Relaxed structures from a DFT study of AlH(CH3) adsorbed on Al-terminated RuAl(100) precovered with 11.2 CO per nm²

They can include metastable forms and reference structures, such as a clean host or a free molecule. Learned potentials proposed many of the starting structures, and made any amorphous part.

A slab (Al49C13H4O12Ru36), relaxed in rev-vdW-DF2 with the first 48 atoms held:
114
Lattice="10.7907 0 0 -4.1503 9.9606 0 0 0 27.5" pbc="T T F"
Al 0 0 6
Al 4.15 0.83 6
Al 8.3 1.66 6
Al 1.66 2.49 6
Al 5.81 3.32 6
Al -0.83 4.15 6
Al 3.32 4.98 6
Al 7.471 5.81 6
Al 0.83 6.64 6
Al 4.98 7.471 6
Al -1.66 8.3 6
Al 2.49 9.131 6
Ru 2.075 0.415 7.496
Ru 6.225 1.245 7.496
Ru -0.415 2.075 7.496
Ru 3.735 2.905 7.496
Ru 7.886 3.735 7.496
Ru 1.245 4.565 7.496
Ru 5.395 5.395 7.496
Ru -1.245 6.225 7.496
Ru 2.905 7.056 7.496
Ru 7.055 7.886 7.496
Ru 0.415 8.716 7.496
Ru 4.565 9.546 7.496
Al 0 0 8.993
Al 4.15 0.83 8.993
Al 8.3 1.66 8.993
Al 1.66 2.49 8.993
Al 5.81 3.32 8.993
Al -0.83 4.15 8.993
Al 3.32 4.98 8.993
Al 7.471 5.81 8.993
Al 0.83 6.64 8.993
Al 4.98 7.471 8.993
Al -1.66 8.3 8.993
Al 2.49 9.131 8.993
Ru 2.075 0.415 10.489
Ru 6.225 1.245 10.489
Ru -0.415 2.075 10.489
Ru 3.735 2.905 10.489
Ru 7.886 3.735 10.489
Ru 1.245 4.565 10.489
Ru 5.395 5.395 10.489
Ru -1.245 6.225 10.489
Ru 2.905 7.056 10.489
Ru 7.055 7.886 10.489
Ru 0.415 8.716 10.489
Ru 4.565 9.546 10.489
Al 1.649 2.519 11.923
Al 3.304 4.987 11.918
Al 6.643 9.927 11.933
Al 4.155 0.829 11.968
Al 8.263 1.628 11.97
Al 5.822 3.295 11.958
Al -0.851 4.185 11.968
Al 7.482 5.813 12.002
Al 0.8 6.667 11.975
Al 5.02 7.47 11.96
Al -1.641 8.287 12.002
Al 2.509 9.143 11.953
Ru 2.015 0.437 13.441
Ru -0.419 2.076 13.386
Ru 3.691 2.954 13.401
Ru 2.932 7.032 13.414
Ru 7.88 3.684 13.508
Ru 1.194 4.614 13.501
Ru 5.383 5.386 13.477
Ru 4.66 9.519 13.501
Ru 6.194 1.162 13.607
Ru 0.484 8.791 13.598
Ru -1.257 6.247 14.007
Ru 7.093 7.874 14.01
Al 1.591 2.573 14.789
Al 5.728 3.273 14.804
Al 3.303 4.949 14.813
Al 2.793 8.977 14.846
Al -0.039 0.228 14.898
Al 3.78 1.155 14.921
Al 8.33 1.641 14.879
Al -0.821 3.934 14.877
Al 1.056 6.676 14.879
Al 4.841 7.346 14.882
Al -1.483 8.618 14.939
Al 7.281 5.501 14.963
C 5.263 0.043 15.274
C -1.266 6.262 15.849
C 7.111 7.868 15.855
O 1.958 9.461 16.412
H 5.548 2.937 16.472
C 2.066 2.331 16.718
C 3.611 4.862 16.801
C 4.45 7.679 16.841
C -0.145 0.501 16.884
C 8.051 1.708 16.932
C -0.554 3.684 16.858
C 1.329 6.795 16.906
C -1.199 9.103 16.911
Al 5.866 1.269 16.954
C 7.041 5.125 16.972
O -1.294 6.3 17.039
O 7.141 7.829 17.047
O 2.212 2.281 17.868
O 3.778 4.782 17.938
O 4.18 7.896 17.939
O -0.136 0.64 18.026
O -0.412 3.559 17.992
O 1.514 6.82 18.036
O -1.081 9.321 18.028
O 8.299 1.833 18.084
O 6.855 4.809 18.055
C 5.319 1.34 18.824
H 4.241 1.465 18.981
H 5.642 0.428 19.349
H 5.827 2.199 19.289

A slab (Al49C13H4O12Ru36), relaxed in rev-vdW-DF2 with the first 48 atoms held:
114
Lattice="10.7907 0 0 -4.1503 9.9606 0 0 0 27.5" pbc="T T F"
Al 0 0 6
Al 4.15 0.83 6
Al 8.3 1.66 6
Al 1.66 2.49 6
Al 5.81 3.32 6
Al -0.83 4.15 6
Al 3.32 4.98 6
Al 7.471 5.81 6
Al 0.83 6.64 6
Al 4.98 7.471 6
Al -1.66 8.3 6
Al 2.49 9.131 6
Ru 2.075 0.415 7.496
Ru 6.225 1.245 7.496
Ru -0.415 2.075 7.496
Ru 3.735 2.905 7.496
Ru 7.886 3.735 7.496
Ru 1.245 4.565 7.496
Ru 5.395 5.395 7.496
Ru -1.245 6.225 7.496
Ru 2.905 7.056 7.496
Ru 7.055 7.886 7.496
Ru 0.415 8.716 7.496
Ru 4.565 9.546 7.496
Al 0 0 8.993
Al 4.15 0.83 8.993
Al 8.3 1.66 8.993
Al 1.66 2.49 8.993
Al 5.81 3.32 8.993
Al -0.83 4.15 8.993
Al 3.32 4.98 8.993
Al 7.471 5.81 8.993
Al 0.83 6.64 8.993
Al 4.98 7.471 8.993
Al -1.66 8.3 8.993
Al 2.49 9.131 8.993
Ru 2.075 0.415 10.489
Ru 6.225 1.245 10.489
Ru -0.415 2.075 10.489
Ru 3.735 2.905 10.489
Ru 7.886 3.735 10.489
Ru 1.245 4.565 10.489
Ru 5.395 5.395 10.489
Ru -1.245 6.225 10.489
Ru 2.905 7.056 10.489
Ru 7.055 7.886 10.489
Ru 0.415 8.716 10.489
Ru 4.565 9.546 10.489
Al 4.963 7.543 11.947
Al 4.175 0.821 12
Al 8.283 1.655 12.01
Al 1.669 2.492 11.962
Al 5.826 3.276 12.005
Al -0.832 4.144 11.979
Al 3.295 4.958 11.967
Al 7.516 5.801 11.954
Al 0.826 6.65 11.976
Al -1.651 8.299 11.975
Al 2.484 9.152 12.008
Al 6.611 9.959 11.971
Ru 5.395 5.462 13.332
Ru 2.045 0.402 13.46
Ru -0.39 2.077 13.486
Ru 3.748 2.885 13.488
Ru 7.874 3.715 13.539
Ru 1.267 4.557 13.491
Ru -1.232 6.218 13.486
Ru 2.917 7.035 13.468
Ru 7.031 7.879 13.484
Ru 0.434 8.735 13.552
Ru 4.524 9.572 13.571
Ru 6.203 1.305 14.153
Al 1.66 2.499 14.839
Al -0.812 4.163 14.838
Al 7.47 5.822 14.803
Al 0.842 6.614 14.844
Al 4.978 7.444 14.848
Al -1.685 8.271 14.828
Al -4.135 9.942 14.845
Al 3.911 0.765 14.934
Al 5.72 3.673 14.917
Al 3.352 4.992 14.911
Al 8.526 1.701 14.967
Al 2.521 8.94 14.952
C 6.088 1.61 15.95
C 4.51 4.291 16.453
C 1.635 2.776 16.835
C -0.901 4.37 16.83
C 7.181 5.792 16.786
C 1.33 6.264 16.779
C 4.683 7.193 16.831
C -1.467 7.772 16.764
C -3.907 9.645 16.823
C 3.511 0.521 16.895
C 8.816 1.589 16.967
C 2.361 8.953 16.971
O 6.032 1.801 17.166
O 4.515 4.088 17.706
O 7.107 5.809 17.935
O 1.561 6.058 17.89
O -1.323 7.536 17.885
O 3.206 0.365 17.992
O 1.652 2.94 17.973
O -0.933 4.494 17.976
O 4.565 7.102 17.974
O -3.812 9.482 17.959
O 9.029 1.529 18.096
O 2.28 8.946 18.117
Al 5.443 2.855 18.742
H 7.887 3.752 19.197
H 4.353 1.972 19.457
C 7.004 3.417 19.75
H 7.31 2.575 20.393
H 6.712 4.241 20.422

A slab (Al49C13H4O12Ru36), relaxed in rev-vdW-DF2 with the first 48 atoms held:
114
Lattice="10.7907 0 0 -4.1503 9.9606 0 0 0 27.5" pbc="T T F"
Al 0 0 6
Al 4.15 0.83 6
Al 8.3 1.66 6
Al 1.66 2.49 6
Al 5.81 3.32 6
Al -0.83 4.15 6
Al 3.32 4.98 6
Al 7.471 5.81 6
Al 0.83 6.64 6
Al 4.98 7.471 6
Al -1.66 8.3 6
Al 2.49 9.131 6
Ru 2.075 0.415 7.496
Ru 6.225 1.245 7.496
Ru -0.415 2.075 7.496
Ru 3.735 2.905 7.496
Ru 7.886 3.735 7.496
Ru 1.245 4.565 7.496
Ru 5.395 5.395 7.496
Ru -1.245 6.225 7.496
Ru 2.905 7.056 7.496
Ru 7.055 7.886 7.496
Ru 0.415 8.716 7.496
Ru 4.565 9.546 7.496
Al 0 0 8.993
Al 4.15 0.83 8.993
Al 8.3 1.66 8.993
Al 1.66 2.49 8.993
Al 5.81 3.32 8.993
Al -0.83 4.15 8.993
Al 3.32 4.98 8.993
Al 7.471 5.81 8.993
Al 0.83 6.64 8.993
Al 4.98 7.471 8.993
Al -1.66 8.3 8.993
Al 2.49 9.131 8.993
Ru 2.075 0.415 10.489
Ru 6.225 1.245 10.489
Ru -0.415 2.075 10.489
Ru 3.735 2.905 10.489
Ru 7.886 3.735 10.489
Ru 1.245 4.565 10.489
Ru 5.395 5.395 10.489
Ru -1.245 6.225 10.489
Ru 2.905 7.056 10.489
Ru 7.055 7.886 10.489
Ru 0.415 8.716 10.489
Ru 4.565 9.546 10.489
Al 1.658 2.516 11.942
Al 3.311 4.972 11.923
Al 2.508 9.136 11.936
Al -4.137 9.933 11.946
Al 4.125 0.833 11.981
Al 8.266 1.654 11.963
Al 5.821 3.302 11.967
Al -0.848 4.177 11.974
Al 7.478 5.828 12.009
Al 0.799 6.66 11.97
Al 5.028 7.457 11.964
Al -1.648 8.293 12.015
Ru -0.424 2.072 13.418
Ru 2.938 7.016 13.404
Ru 4.645 9.519 13.441
Ru 2.002 0.44 13.469
Ru 3.71 2.953 13.45
Ru 7.878 3.742 13.513
Ru 1.205 4.614 13.494
Ru 5.381 5.385 13.497
Ru 6.168 1.163 13.552
Ru 0.501 8.764 13.558
Ru -1.269 6.262 14.004
Ru 7.088 7.94 14.079
Al 8.271 1.687 14.796
Al 1.578 2.562 14.805
Al 3.304 4.954 14.83
Al 2.792 8.985 14.797
Al 5.787 3.225 14.854
Al -0.803 3.955 14.884
Al 1.047 6.675 14.865
Al 4.845 7.366 14.881
Al 3.768 1.169 15.001
Al 7.259 5.561 14.988
Al -1.434 8.637 14.954
Al 10.585 0.27 15.062
C 5.259 0.05 15.204
C -1.316 6.302 15.85
C 7.156 8.066 15.924
O 1.978 9.585 16.349
H 6.002 2.519 16.631
O 9.822 0.444 16.734
C 2 2.086 16.716
C 8.76 1.339 16.84
C -0.087 4.008 16.794
C 3.47 4.76 16.82
C 1.315 6.878 16.871
C 4.476 7.626 16.854
C -0.925 9.203 16.85
C 6.82 5.359 16.98
O -1.39 6.372 17.036
O 7.224 8.146 17.105
Al 6.628 1.054 17.351
C 8.751 2.31 17.769
O 2.122 1.943 17.863
O 0.31 4.118 17.869
O 3.562 4.645 17.962
O 1.496 6.943 18
O 4.202 7.774 17.96
O -0.695 9.374 17.964
O 6.485 5.151 18.054
O 8.527 3.145 18.562
C 6.134 0.88 19.224
H 5.076 1.144 19.373
H 2.116 9.798 19.557
H 6.735 1.529 19.877

A slab (Al49C13H4O12Ru36), relaxed in rev-vdW-DF2 with the first 48 atoms held:
114
Lattice="10.7907 0 0 -4.1503 9.9606 0 0 0 27.5" pbc="T T F"
Al 0 0 6
Al 4.15 0.83 6
Al 8.3 1.66 6
Al 1.66 2.49 6
Al 5.81 3.32 6
Al -0.83 4.15 6
Al 3.32 4.98 6
Al 7.471 5.81 6
Al 0.83 6.64 6
Al 4.98 7.471 6
Al -1.66 8.3 6
Al 2.49 9.131 6
Ru 2.075 0.415 7.496
Ru 6.225 1.245 7.496
Ru -0.415 2.075 7.496
Ru 3.735 2.905 7.496
Ru 7.886 3.735 7.496
Ru 1.245 4.565 7.496
Ru 5.395 5.395 7.496
Ru -1.245 6.225 7.496
Ru 2.905 7.056 7.496
Ru 7.055 7.886 7.496
Ru 0.415 8.716 7.496
Ru 4.565 9.546 7.496
Al 0 0 8.993
Al 4.15 0.83 8.993
Al 8.3 1.66 8.993
Al 1.66 2.49 8.993
Al 5.81 3.32 8.993
Al -0.83 4.15 8.993
Al 3.32 4.98 8.993
Al 7.471 5.81 8.993
Al 0.83 6.64 8.993
Al 4.98 7.471 8.993
Al -1.66 8.3 8.993
Al 2.49 9.131 8.993
Ru 2.075 0.415 10.489
Ru 6.225 1.245 10.489
Ru -0.415 2.075 10.489
Ru 3.735 2.905 10.489
Ru 7.886 3.735 10.489
Ru 1.245 4.565 10.489
Ru 5.395 5.395 10.489
Ru -1.245 6.225 10.489
Ru 2.905 7.056 10.489
Ru 7.055 7.886 10.489
Ru 0.415 8.716 10.489
Ru 4.565 9.546 10.489
Al 1.642 2.486 11.944
Al 4.959 7.514 11.942
Al 10.757 0.023 11.952
Al 4.17 0.812 11.983
Al 8.286 1.646 11.999
Al 5.828 3.297 11.996
Al -0.83 4.155 11.975
Al 3.313 4.975 11.954
Al 7.495 5.796 11.963
Al 0.825 6.657 11.974
Al -1.642 8.296 11.968
Al 2.482 9.139 12
Ru 3.713 2.874 13.432
Ru 5.387 5.44 13.38
Ru 7.027 7.934 13.434
Ru 2.038 0.41 13.457
Ru -0.427 2.098 13.508
Ru 1.289 4.564 13.465
Ru -1.245 6.21 13.501
Ru 2.918 7.036 13.489
Ru 4.53 9.558 13.547
Ru 0.431 8.739 13.554
Ru 7.879 3.73 13.798
Ru 6.215 1.3 14.111
Al 1.669 2.495 14.827
Al 7.383 6.032 14.807
Al 0.827 6.63 14.837
Al 4.98 7.452 14.832
Al -1.682 8.285 14.818
Al -4.124 9.949 14.839
Al 3.916 0.781 14.916
Al 5.512 3.607 14.914
Al -0.632 4.18 14.884
Al 3.29 5.006 14.933
Al 2.524 8.948 14.945
Al 8.557 1.556 15.03
C 7.837 4.073 15.63
C 6.11 1.617 15.921
C 4.343 4.21 16.459
O 7.541 4.912 16.514
C -1.823 7.694 16.734
C 1.738 2.635 16.833
C 1.196 6.487 16.823
C 5.155 7.122 16.817
C -3.931 9.791 16.835
C 3.652 0.377 16.881
C -0.632 4.295 16.892
C 8.814 1.725 17.015
C 2.748 8.991 16.96
O 6.082 1.819 17.139
O 4.396 4 17.712
O -1.865 7.354 17.836
O 5.276 6.949 17.948
O 3.433 0.145 17.986
O 1.799 2.699 17.98
O -0.614 4.372 18.04
O 1.385 6.412 17.957
O -3.822 9.706 17.979
O 9.011 1.706 18.15
O 2.875 8.968 18.102
Al 5.508 2.913 18.712
H 7.528 4.563 18.909
H 4.625 1.873 19.504
C 6.969 3.877 19.556
H 7.685 3.19 20.032
H 6.523 4.48 20.366

A slab (Al48C12O12Ru36), relaxed in rev-vdW-DF2 with the first 48 atoms held:
108
Lattice="10.7907 0 0 -4.1503 9.9606 0 0 0 27.5" pbc="T T F"
Al 0 0 6
Al 4.15 0.83 6
Al 8.3 1.66 6
Al 1.66 2.49 6
Al 5.81 3.32 6
Al -0.83 4.15 6
Al 3.32 4.98 6
Al 7.471 5.81 6
Al 0.83 6.64 6
Al 4.98 7.471 6
Al -1.66 8.3 6
Al 2.49 9.131 6
Ru 2.075 0.415 7.496
Ru 6.225 1.245 7.496
Ru -0.415 2.075 7.496
Ru 3.735 2.905 7.496
Ru 7.886 3.735 7.496
Ru 1.245 4.565 7.496
Ru 5.395 5.395 7.496
Ru -1.245 6.225 7.496
Ru 2.905 7.056 7.496
Ru 7.055 7.886 7.496
Ru 0.415 8.716 7.496
Ru 4.565 9.546 7.496
Al 0 0 8.993
Al 4.15 0.83 8.993
Al 8.3 1.66 8.993
Al 1.66 2.49 8.993
Al 5.81 3.32 8.993
Al -0.83 4.15 8.993
Al 3.32 4.98 8.993
Al 7.471 5.81 8.993
Al 0.83 6.64 8.993
Al 4.98 7.471 8.993
Al -1.66 8.3 8.993
Al 2.49 9.131 8.993
Ru 2.075 0.415 10.489
Ru 6.225 1.245 10.489
Ru -0.415 2.075 10.489
Ru 3.735 2.905 10.489
Ru 7.886 3.735 10.489
Ru 1.245 4.565 10.489
Ru 5.395 5.395 10.489
Ru -1.245 6.225 10.489
Ru 2.905 7.056 10.489
Ru 7.055 7.886 10.489
Ru 0.415 8.716 10.489
Ru 4.565 9.546 10.489
Al 4.171 0.826 11.996
Al 8.284 1.655 11.996
Al 1.675 2.494 11.964
Al 5.815 3.298 11.979
Al -0.825 4.151 11.971
Al 3.304 4.961 11.962
Al 7.492 5.808 11.963
Al 0.828 6.647 11.981
Al 4.967 7.521 11.955
Al -1.65 8.295 11.976
Al 2.485 9.141 12.001
Al 6.616 9.953 11.97
Ru 5.38 5.467 13.4
Ru 2.047 0.401 13.461
Ru -0.383 2.077 13.474
Ru 3.741 2.883 13.517
Ru 7.894 3.723 13.507
Ru 1.258 4.558 13.498
Ru -1.242 6.217 13.492
Ru 2.915 7.033 13.491
Ru 7.043 7.881 13.491
Ru 0.428 8.728 13.543
Ru 4.537 9.569 13.546
Ru 6.215 1.269 13.991
Al 5.763 3.601 14.764
Al -0.812 4.159 14.844
Al 3.32 4.977 14.842
Al 7.472 5.82 14.834
Al 0.826 6.62 14.849
Al -1.68 8.274 14.839
Al -4.134 9.944 14.847
Al 3.928 0.759 14.922
Al 8.518 1.696 14.923
Al 1.653 2.491 14.852
Al 4.989 7.481 14.852
Al 2.521 8.955 14.935
C 6.131 1.596 15.801
C -0.9 4.337 16.842
C 3.713 4.809 16.813
C 7.109 5.421 16.776
C 1.058 6.508 16.848
C -1.709 7.843 16.808
C -3.863 9.881 16.839
C 3.708 0.591 16.938
C 8.716 1.653 16.948
O 6.04 1.972 16.937
C 1.56 2.642 16.856
C 5.044 7.506 16.865
C 2.518 9.04 16.957
O 3.891 4.683 17.945
O 6.973 5.191 17.899
O -1.717 7.627 17.94
O 1.53 2.725 18.005
O -0.955 4.434 17.989
O 1.16 6.428 17.993
O 5.086 7.534 18.016
O -3.738 9.841 17.985
O 3.532 0.477 18.067
O 8.874 1.634 18.084
O 2.525 9.059 18.105
